Computed values

r²SCAN predicts that LiYb2MgSn2 (P-6m2) has a ΔEf of -0.61 eV per atom.